Computed values

transition-state theory on HSE06-D3(BJ)//r2SCAN+rVV10 predicts that the reaction N-H* + Hf(NO3)4 → N-Hf(NO3)3* + HNO3 on amorphous Si3N4 with surface densities of 4.3 NH2 and 4.3 NH per nm² (supercell area 1.16 nm², p_gas = 10 Pa) (remark: r2SCAN+rVV10 missed its lab check on sticking probabilities; crowded by its periodic images; its edge-sharing tetrahedra may be unusually reactive; one patch of a glass that a learned potential made; the slab has a lower form) has a log10 of the net rate per site in s⁻¹, ignoring competing reactions (150 °C) of 0.2, a log10 of the net rate per site in s⁻¹, ignoring competing reactions (250 °C) of 2.5, a log10 of the net rate per site in s⁻¹, ignoring competing reactions (350 °C) of 2.4 and a log10 of the net rate per site in s⁻¹, ignoring competing reactions (450 °C) of 1.6.

transition-state theory on optB88-vdW//r2SCAN+rVV10 gives the reaction Hf(NEtMe)4 → Hf(NEtMe)3* + NEtMe* (Hf(NEtMe)4 = tetrakis(ethylmethylamido)hafnium) at a full inhibitor layer of 3-hexyne (bound by hexyne → C6H9* + ½ H2; 3.4 per nm²), less one molecule per cell, on bare W(110) surface (supercell area 1.48 nm², p_gas = 10 Pa) (remark: not checked against measurements; from a constrained structure, not a true saddle; the final products' energy is unknown; with estimated vibrations) a log10 of the net rate per site in s⁻¹, ignoring competing reactions (150 °C) of -55.5, a log10 of the net rate per site in s⁻¹, ignoring competing reactions (250 °C) of -46.2 and a log10 of the net rate per site in s⁻¹, ignoring competing reactions (350 °C) of -39.9.

transition-state theory on optB88-vdW//r2SCAN+rVV10 predicts that the reaction O-H* + MoCl5 → O-MoCl4* + HCl on amorphous SiO2 film surface with an areal OH density of 4.1/nm² (supercell area 1.45 nm², p_gas = 10 Pa) (remark: r2SCAN+rVV10 missed its lab check on sticking probabilities; a lower path may exist; one patch of a glass that a learned potential made; the slab has a lower form) has a log10 of the net rate per site in s⁻¹, ignoring competing reactions (150 °C) of 4.2, a log10 of the net rate per site in s⁻¹, ignoring competing reactions (250 °C) of 4.1, a log10 of the net rate per site in s⁻¹, ignoring competing reactions (350 °C) of 3.9 and a log10 of the net rate per site in s⁻¹, ignoring competing reactions (450 °C) of 3.5.

transition-state theory on optB88-vdW//r2SCAN+rVV10 predicts that the reaction [C4H7O]* + Mo(NtBu)2(NMe2)2 → NMe2* + [C4H7O]Mo(NtBu)2(NMe2)* (Mo(NtBu)2(NMe2)2 = bis(tert-butylimido)bis(dimethylamido)molybdenum) at a full inhibitor layer of butanal (bound by butanal → C4H7O* + ½ H2; 5.6 per nm²), less one molecule per cell, on bare TiN(100) (1.78 nm² cell, gas at 10 Pa) (remark: not checked against measurements; a product has no bond to the surface, and might desorb; an unconfirmed saddle; other bonds change too; with estimated vibrations) has a log10 of the net rate per site in s⁻¹, ignoring competing reactions (150 °C) of -22.2, a log10 of the net rate per site in s⁻¹, ignoring competing reactions (250 °C) of -19.4 and a log10 of the net rate per site in s⁻¹, ignoring competing reactions (350 °C) of -17.4.

transition-state theory on ωB97M-V//r2SCAN+rVV10 predicts that the reaction MoO2Cl* + H2 → MoHOCl(OH)* on amorphous HfO2 with 6.7 OH per nm², carrying the product of O-H* + MoO2Cl2 → O-MoO2Cl* + HCl (supercell area 1.19 nm², p_gas = 10 Pa) (remark: not checked against measurements; a lower path may exist; one patch of a glass that a learned potential made; the product can fall back, so it assumes a further step that takes 1 s; with estimated vibrations) has a log10 of the net rate per site in s⁻¹, ignoring competing reactions (150 °C) of -14.9, a log10 of the net rate per site in s⁻¹, ignoring competing reactions (250 °C) of -13.6, a log10 of the net rate per site in s⁻¹, ignoring competing reactions (350 °C) of -13.3 and a log10 of the net rate per site in s⁻¹, ignoring competing reactions (450 °C) of -13.1.

transition-state theory on optB88-vdW//r2SCAN+rVV10 predicts that the reaction Hf(MeCp)2Me(OMe) → Hf(MeCp)2(OMe)* + Me* (Hf(MeCp)2Me(OMe) = methoxo(methyl)bis(methylcyclopentadienyl)hafnium) at a full inhibitor layer of butylphosphonic acid (bound by BuPO3H2 → PC4H10O3* + ½ H2; 5.7 per nm²), less one molecule per cell, on bare Ru(0001) surface (supercell area 1.57 nm², p_gas = 10 Pa) (remark: not checked against measurements; a surface atom is drawn up, over an unknown barrier; from a constrained structure, not a true saddle; its electronic state is in doubt; the final products' energy is unknown; the reference layer relaxed to a lower form; with estimated vibrations) has a log10 of the net rate per site in s⁻¹, ignoring competing reactions (150 °C) of -81.3, a log10 of the net rate per site in s⁻¹, ignoring competing reactions (250 °C) of -66.7 and a log10 of the net rate per site in s⁻¹, ignoring competing reactions (350 °C) of -56.7.

transition-state theory on optB88-vdW//r2SCAN+rVV10 predicts that the reaction O-H* + Si3H8 → O-SiH(SiH3)2* + H2 on a-Si2N2O surface with 1.7 NH2 nm⁻², 3.4 OH nm⁻² and 3.4 NH nm⁻² (supercell area 1.18 nm², p_gas = 10 Pa) (remark: r2SCAN+rVV10 missed its lab check on sticking probabilities; its edge-sharing tetrahedra may be unusually reactive; one patch of a glass that a learned potential made; the slab has a lower form) has a log10 of the net rate per site in s⁻¹, ignoring competing reactions (150 °C) of -9.1, a log10 of the net rate per site in s⁻¹, ignoring competing reactions (250 °C) of -7.5, a log10 of the net rate per site in s⁻¹, ignoring competing reactions (350 °C) of -6.4 and a log10 of the net rate per site in s⁻¹, ignoring competing reactions (450 °C) of -5.6.

transition-state theory on rev-vdW-DF2//r2SCAN+rVV10 gives the reaction MoCl5 → MoCl4* + Cl* at a full inhibitor layer of trichloro(propyl)silane (bound by Si(nPr)Cl3 → SiC3H7* + 3 Cl*; 2.0 per nm²), less one molecule per cell, on bare Mo(110) (1.54 nm² cell, gas at 10 Pa) (remark: not checked against measurements; an unconfirmed saddle; its electronic state is in doubt; the inhibitors move aside, over an unknown barrier; the product can fall back, so it assumes a further step that takes 1 s; the reference layer relaxed to a lower form; with estimated vibrations) a log10 of the net rate per site in s⁻¹, ignoring competing reactions (250 °C) of 2.9, a log10 of the net rate per site in s⁻¹, ignoring competing reactions (400 °C) of 2.2 and a log10 of the net rate per site in s⁻¹, ignoring competing reactions (550 °C) of 1.8.

transition-state theory on r2SCAN+rVV10 gives the reaction [C4H9O3P]H* + Mo(NtBu)2(NMe2)2 → [C4H9O3P]Mo(NtBu)2(NMe2)* + HNMe2 (Mo(NtBu)2(NMe2)2 = bis(tert-butylimido)bis(dimethylamido)molybdenum) at a full inhibitor layer of butylphosphonic acid (bound by BuPO3H2 + OH* → PC4H10O3* + H2O; 5.4 per nm²) on amorphous Al2O3 film surface with an areal OH density of 7.2/nm² (supercell area 1.11 nm², p_gas = 10 Pa) (remark: not checked against measurements; a chelated product may be lower; crowded by its periodic images; one patch of a glass that a learned potential made; the reference layer relaxed to a lower form; the slab has a lower form; with estimated vibrations) a log10 of the net rate per site in s⁻¹, ignoring competing reactions (150 °C) of -8.2, a log10 of the net rate per site in s⁻¹, ignoring competing reactions (250 °C) of -7.3 and a log10 of the net rate per site in s⁻¹, ignoring competing reactions (350 °C) of -6.6.

transition-state theory on rev-vdW-DF2//r2SCAN+rVV10 gives the reaction [C6H6N]* + HfCl4 → Cl* + [C6H6N]HfCl3 at a full inhibitor layer of aniline (bound by aniline + OH* → C6H6N* + H2O; 4.3 per nm²), less one molecule per cell, on amorphous InGaZnO4 film surface with an areal OH density of 6.9/nm² (supercell area 1.16 nm², p_gas = 10 Pa) (remark: not checked against measurements; from a constrained structure, not a true saddle; one patch of a glass that a learned potential made; the separated products may be too high; the slab has a lower form; with estimated vibrations) a log10 of the net rate per site in s⁻¹, ignoring competing reactions (150 °C) of -1.2, a log10 of the net rate per site in s⁻¹, ignoring competing reactions (250 °C) of -1.4 and a log10 of the net rate per site in s⁻¹, ignoring competing reactions (350 °C) of -1.5.